r²SCAN ΔSCF on r²SCAN+rVV10 geometries run on clean NiAl(110) slab, C atom (bonded to 3 F and C) of intact adsorbed CF3COOH, 1.08 nm⁻² coverage (remark: its lab check passed, but had no case like this) finished: C 1s XPS peak position on a Fermi-referenced binding-energy scale calibrated with one measured line = 291.44 eV
transition-state theory on optB88-vdW//r²SCAN+rVV10 run on amorphous Ta₂O₅ surface with an OH density of 4.7 nm⁻², reaction MoCl5 → MoCl4* + Cl* at a full inhibitor layer of (dimethylamino)trimethylsilane (bound by SiMe3(NMe2) + H* → SiC3H9* + C2H7N; 3.9 per nm²), less one molecule per cell,, surface cell area 1.27 nm², p = 10 Pa (remark: not checked against measurements; a higher saddle may lie on the way; a product has no bond to the surface, and might desorb; an unconfirmed saddle; one patch of a glass that a learned potential made; the product can fall back, so it assumes a further step that takes 1 s; the slab has a lower form; with estimated vibrations) finished: log10 of net reaction events per site per second at 250 °C, disregarding competing reactions = -2.5, log10 of net reaction events per site per second at 400 °C, disregarding competing reactions = -4.7, log10 of net reaction events per site per second at 550 °C, disregarding competing reactions = -6.2
B2GP-PLYP-D3(BJ)//ωB97X-D3(BJ) run on gas-phase ion-pair formation e⁻ + SiPhF2 → SiF2⁻ + Ph⁺ + e⁻ (remark: not checked against measurements) finished: 0 K thermochemical threshold energy = 10.17 eV
transition-state theory on PBEsol run on single Ru adatom at an Ag-decorated B step of Ru(0001) (triangular microfacet, Ag in every third edge site) (remark: the same calculation in r2SCAN+rVV10 missed its lab check on barriers; the adatom is metastable, as it's lower once it enters or rearranges the surface; functionals disagree on its spin; the added element's arrangement is assumed; the prefactor is assumed, and may be tenfold off) finished: step-edge exchange rate per path for adatom descent at 25 °C = 67 s⁻¹, step-edge exchange rate per path for adatom descent at 100 °C = 9500 s⁻¹, step-edge exchange rate per path for adatom descent at 250 °C = 2.7e+06 s⁻¹, step-edge exchange rate per path for adatom descent at 400 °C = 6.1e+07 s⁻¹
DLPNO-CCSD(T)/CBS//B3LYP-D4 plus ωB97M-V/SMD solvation run on hydrolysis of the Si–H bond of the silicon cluster model Si(SiH₃)₃-H in water, associative mechanism, in pure water, 3 extra water molecules treated explicitly (remark: this method missed its lab check; in ωB97M-V/SMD it lies below a neighboring minimum, so is no barrier from that side) finished: free energy of activation from the separated reactants to the first transition state at 25 °C (Si–O bond formation with 2 hydrogen transfers) = 140.5 kJ/mol
harmonic transition-state theory on rev-vdW-DF2 run on *SiHOCH₃ → *SiOCH₃ + *H on TaSi₂(101̄2) (Si-terminated) (remark: this method missed its lab check on barriers) finished: log10 of the backward rate constant in site⁻¹ s⁻¹ at 300 °C and unit coverages = 11.1
ωB97X-D3(BJ) run on gaseous Ir(CO)3(NO)⁻, doublet, anion of: tricarbonyl(nitrosyl)iridium finished: largest carbon–iridium–nitrogen bond angle = 132 deg
ωB97M-V/SMD//B3LYP-D4 run on aqueous reaction with reactants H₂O and GeHF(GeH₃)₂ and products H₂ and GeF(OH)(GeH₃)₂, purely implicit solvation in pure water, undissociated molecules at 1 M (remark: checked against only a few measurements) finished: G(products) − G(reactants) at 25 °C = -18.4 kJ/mol, electronic energy change of the reaction = -7.0 kJ/mol
ωB97M-V/SMD//B3LYP-D4 with no outer waters run on [Zn(C₇H₅O₂)(H₂O)₅]+ in aqueous media, octahedral, singlet, ligand bound by 1 carboxyl O; ligand, in any protonation state: benzoate finished: q_IAO(Zn) = 1.56 e, intrinsic atomic orbital charge on the benzoate ligand = -0.78 e, average intrinsic atomic orbital (IAO) charge per coordinated water molecule = 0.04 e, partial charge on the most positive H atom from intrinsic atomic orbital analysis = 0.434 e
B3LYP-D4/C-PCM run on second saddle point along the path for aqueous-phase Si–N cleavage by OH⁻ in a Si(OH)₃–NHSiH₃ cluster representing silicon nitride, 3 further explicit waters, etchant at 1 mol/L, associative path; at this point: H transfer finished: Si–N(leaving group) distance = 1.929 angstrom, imaginary frequency magnitude = 1078 cm⁻¹
harmonic transition-state theory on rev-vdW-DF2 run on decomposition of surface-bound CF₂C(O)CC(CF₃)O to surface-bound CF₃C(O)CC(CF)O and fluorine adatom on Cu(111) (remark: this method missed its lab check on barriers) finished: log10 k_fwd (s⁻¹) at 200 °C = 5.1, log10 k_fwd (s⁻¹) at 300 °C = 6.5, log10 k_fwd (s⁻¹) at 400 °C = 7.5, log10 of the backward rate constant in site⁻¹ s⁻¹ at 300 °C and unit coverages = 6.1
PW6B95-D3(BJ)//ωB97X-D3(BJ) run on gas-phase reaction WCl5 + C6H5OH → W(OC6H5)Cl4 + HCl, second reactant: a molecular model of a phenolic hydroxyl; surface modeled: an oxidised carbon mask, or a resist (remark: not checked against measurements; strong spin-orbit coupling is left out) finished: enthalpy change from reactants to products at 298 K = -26.0 kJ/mol
transition-state theory on r²SCAN+rVV10 run on Si(100)-2×1:H, with a single H on every dimer atom, reaction Si-H* + MoCl5 → Si-Cl* + MoHCl4, surface cell area 1.18 nm², p = 10 Pa (remark: this method missed its lab check on sticking probabilities) finished: log10 of net reaction events per site per second at 150 °C, disregarding competing reactions = -0.8, log10 of net reaction events per site per second at 250 °C, disregarding competing reactions = -0.7, log10 of net reaction events per site per second at 350 °C, disregarding competing reactions = -0.7, log10 of net reaction events per site per second at 450 °C, disregarding competing reactions = -0.6
ωB97X-D3(BJ) run on reactant-side complex (gas-phase protolysis, IrCl₃ + HI → IrCl₂I + HCl), triplet spin state finished: entropy minus the summed entropies of the isolated reactants, all at 1 bar and 298 K = -136.8 J/(mol K), net Hirshfeld charge on the first reactant moiety = -0.36 e, spin density summed over the first reactant's atoms = 1.95
PBE0-D3(BJ)/SMD//B3LYP-D4 run on the aqueous cleavage of the Si-Br bond of SiH3-Br by acid hydrolysis with H3O⁺, 3 further explicit waters, etchant at 1 mol/L, associative path (remark: this method missed its lab check; the change with temperature is unreliable; rough, as its top isn't a saddle; probably too high, as the hydronium must stay beside the bond) finished: log10(k_Eyring/s⁻¹) per bond at 80 °C with 1 mol/L etchant = 3.8, log10(k_Eyring/s⁻¹) per bond at 160 °C with 1 mol/L etchant = 3.9
HSE06 hybrid DFT run on interstitial oxygen near the interface between amorphous HfO₂ and the underlying amorphous InGaZnO₄, distance to interface 1 = 3.9 Å, in a-HfO₂, local coordination 3 Hf + 1 O at q = +2, 3 Hf at q = -2 (remark: one site in one model) finished: net spin moment of the cell at charge -1 = 1 Bohr magnetons, nearest-neighbour distance of the O atom (O–Hf), q = -1 = 2.018 angstrom, IAO charge on the oxygen atom (q = -1) = -0.77 e, maximum Hirshfeld spin moment on a single atom (O), charge state -1 = 0.62 Bohr magnetons
r²SCAN+rVV10 run on T-phase (P42/nmc) HfO₂ (101) film with 2 layers of metal ions and vacuum on both sides, Miller indices referred to a 3.6 × 3.6 × 5.2 Å cell, 4 H₂O adsorbed per 45 Å² surface cell on each side (remark: not checked against measurements; it may have no barrier to the lower form; only metastable) finished: average bond length d_avg of surface O coordinated to 3 metal atoms = 2.10 angstrom, average net atomic charge (Bader) of surface oxygen with 3 cation neighbors = -1.29 e, average bond length d_avg of surface O coordinated to 4 metal atoms = 2.24 angstrom, average net atomic charge (Bader) of surface oxygen with 4 cation neighbors = -1.34 e, mean cation–OH bond distance for 1-fold coordinated OH at the surface = 2.09 angstrom, mean Bader charge of surface μ_1-OH = -0.69 e
r2SCAN meta-GGA run on low-density amorphous InGaZnO₄ (5.24 g/cm³), O atom (bonded to 2 In, 1 Ga and 1 Zn; 2.74 Å from the defect) at an O vacancy (charge +2; the missing O was bonded to 1 In, 1 Ga and 1 Zn; nearest metals In at 2.2 Å, Zn at 2.7 Å, Ga at 2.8 Å, Zn at 3.0 Å and Zn at 3.2 Å) (remark: not checked against measurements; a learned potential made the glass; without the cell's charged background, about 0.2 eV higher per unit of positive charge; with the core hole its sign may differ) finished: initial-state chemical shift of the O 1s binding energy from its mean in the defect-free film = 0.35 eV, O 1s binding energy shift in the initial-state approximation, relative to the same atom without the defect = 0.25 eV
ωB97M-V//r²SCAN+rVV10 run on amorphous SiO₂ surface with an OH density of 4.1 nm⁻², reaction BuCCH → C6H10(HO)* (in which the surface's Si-O bond parts, with what it took from the surface in brackets; BuCCH = 1-hexyne), in-plane cell area 1.45 nm² (remark: r2SCAN+rVV10 missed its lab check on barriers; one patch of a glass that a learned potential made; the slab has a lower form) finished: E_TS − E_IS, with the adsorbed state as initial state (IS) = 2.58 eV, transition-state energy relative to the separated reactants = 1.61 eV
HSE06 on r²SCAN geometries run on amorphous In-Zn oxide (In:Zn = 1:3), O atom (bonded to 1 In and 3 Zn; 3.06 Å from the defect) (the lower in coupling of 2 such) at an O vacancy (charge +2; the missing O was bonded to 1 In and 3 Zn; nearest metals In at 2.1 Å, Zn at 2.3 Å, Zn at 2.7 Å, Zn at 3.1 Å and Zn at 3.2 Å) (remark: such values missed their lab check; a learned potential made the glass) finished: ¹⁷O quadrupolar coupling constant C_Q = -2.26 MHz
rev-vdW-DF2 with HSE06 band edges run on orthorhombic ordered Hf₀.₅Zr₀.₅O₂ (Cmmm, no. 65), Y(Hf) defect, using elemental reference phases for the atomic chemical potentials (remark: not checked against measurements) finished: midgap formation energy = 0.68 eV, stable charge state q at midgap E_F = -1 e
harmonic transition-state theory on optB88-vdW//rev-vdW-DF2 run on surface reaction RhCl₃* + Si* ⟶ RhCl₂* + SiCl* on the Rh(111) slab (remark: the same calculation in rev-vdW-DF2 missed its lab check on barriers; the barrier may be too low, as DFT didn't follow the whole path) finished: 200 °C forward rate constant per site at unit coverages, log10(k/s⁻¹) = 9.6, 300 °C forward rate constant per site at unit coverages, log10(k/s⁻¹) = 10.0, 400 °C forward rate constant per site at unit coverages, log10(k/s⁻¹) = 10.3, log10 of the backward rate constant in site⁻¹ s⁻¹ at 300 °C and unit coverages = 7.1
r2SCAN meta-GGA run on amorphous In-Ga-Zn oxide (In:Ga:Zn = 1:3:2), O atom (bonded to 1 In, 1 Ga and 1 Zn; 3.73 Å from the defect) at interstitial H (charge -1; as a hydroxyl; nearest metals Zn at 2.6 Å, In at 2.6 Å, In at 2.7 Å, Ga at 3.0 Å and Ga at 3.1 Å) (remark: such values missed their lab check; a learned potential made the glass; metals trap two of the electrons, and in HSE06 such forms are almost never as stable as charge +1) finished: ¹⁷O quadrupolar coupling constant C_Q = 5.23 MHz, electric-field-gradient (EFG) asymmetry η = 0.25
ωB97M(2)//PBE0-D3(BJ) run on gas-phase reaction N2H4 → 2 NH2 (remark: not checked against measurements) finished: molar enthalpy of reaction at 298 K = 279.1 kJ/mol
ωB97X-D3(BJ) run on gaseous CaI2⁺, doublet, rearranged, cation of: calcium diiodide finished: harmonic vibrational wavenumber (mode 1 of 3, in increasing order) = 113 cm⁻¹, harmonic vibrational wavenumber (mode 2 of 3, in increasing order) = 201 cm⁻¹, harmonic vibrational wavenumber (mode 3 of 3, in increasing order) = 290 cm⁻¹
ωB97X-D3(BJ) run on gaseous RhCl(CO)4 finished: dipole moment μ = 4.04 D
transition-state theory on optB88-vdW//r²SCAN+rVV10 run on clean Pt(111), reaction Ru(tmm)(CO)3 → Ru(tmm)(CO)2* + CO* (Ru(tmm)(CO)3 = tricarbonyl(trimethylenemethane)ruthenium), surface cell area 1.07 nm², p = 10 Pa (remark: r2SCAN+rVV10 missed its lab check on sticking probabilities; its electronic state is in doubt; the adsorbed molecule has a nearly broken bond; the product can fall back, so it assumes a further step that takes 1 s) finished: log10 of net reaction events per site per second at 150 °C, disregarding competing reactions = 0.4, log10 of net reaction events per site per second at 250 °C, disregarding competing reactions = 0.7, log10 of net reaction events per site per second at 350 °C, disregarding competing reactions = 0.9, log10 of net reaction events per site per second at 450 °C, disregarding competing reactions = 1.0
r²SCAN+rVV10 run on bare CoSi2(111), ending in a Si-Co-Si trilayer, C atom (in C4H10Ga; bonded to 2 H, C and Ga; one of 2 alike) of reacted GaEt3 (split into C4H10Ga (on Co and Si) and C2H5 (on Si)), coverage 0.91 per nm² (remark: other products may be lower) finished: smallest bonded C–H distance = 1.09 angstrom, largest bond length d(C–H) = 1.10 angstrom, r(C-C) = 1.53 angstrom, bond length d(C-Ga) = 1.99 angstrom, vertical distance above the highest heavy atom of the adsorbate-free surface = 2.9 angstrom
B2GP-PLYP-D3(BJ)//ωB97X-D3(BJ) run on gas-phase electron-impact dissociative ionization e + SiHBr₂ → SiBr₂⁺ + H + 2e (remark: not checked against measurements) finished: 0 K thermochemical threshold energy = 11.15 eV
r²SCAN-D4//PBE0-D3(BJ) run on the gas-phase reaction SiH(CH3)3 → Si(CH3)3 + H (remark: not checked against measurements) finished: molar enthalpy of reaction at 298 K = 375.7 kJ/mol
r²SCAN-D4//ωB97X-D3(BJ) run on gas-phase electron-impact dissociative ionization e + GaF₂Br → GaF₂⁺ + Br + 2e (remark: not checked against measurements) finished: 0 K thermochemical threshold energy = 12.93 eV
r²SCAN-D4//ωB97X-D3(BJ) run on gas-phase dissociative ionization e⁻ + ZnMe(SiCl3) → Zn(SiCl3)⁺ + CH3 + 2 e⁻ (remark: not checked against measurements) finished: 0 K thermochemical threshold energy = 10.19 eV